Calculated properties

HSE06 on r2SCAN geometries predicts that an O atom (bonded to 1 Ga and 3 Zn; 3.68 Å from the defect) at interstitial H (charge +1; as a hydroxyl; nearest metals Ga at 2.5 Å, Ga at 2.6 Å, Ga at 2.7 Å, In at 2.8 Å and Zn at 2.8 Å) in amorphous InGaZnO4 (cooled at 270 K/ps) (remark: such values missed their lab check; a learned potential made the glass) has a NQCC C_Q for ¹⁷O of 2.59 MHz.